Computed values

Ba₄Mg₃AsO in #140 by r²SCAN+rVV10 -> magnetic moment per atom 0.00 μB/atom
Zr₂Sn in #194 by r2SCAN meta-GGA -> magnetic moment per atom 0.00 μB/atom
ordered Hg₀.₄Cd₀.₆S in #119 by r²SCAN+rVV10 -> magnetic moment per atom 0.00 μB/atom
Ca₃Zr₄O₄ in #164 by r2SCAN meta-GGA -> magnetic moment per atom 0.00 μB/atom
Ba₃TiNb₃₂O₅₆ in #6 by r2SCAN meta-GGA -> magnetic moment per atom 0.00 μB/atom
Bi₁₂HfO₂₀ in #197 by r²SCAN+rVV10 -> magnetic moment per atom 0.00 μB/atom
FePd₆ in #12 by r2SCAN meta-GGA -> magnetic moment per atom 0.77 μB/atom
Nb3Mo3TlIn2B6 in Immm by r²SCAN+rVV10 -> magnetic moment per atom 0.00 μB/atom